First-principles data

[TASK] a C vacancy with added 4 H near the interface of SiO2 on the polar faces of 4H-SiC, 3.8 Å into the 4H-SiC from interface 1, the Si face, (0001), of 4H-SiC against SiO2 (remark: one site in one model; one charge is only metastable; the same calculation in HSE06 missed its lab check): Et − Ev (+1/0), 4H-SiC = -0.76 eV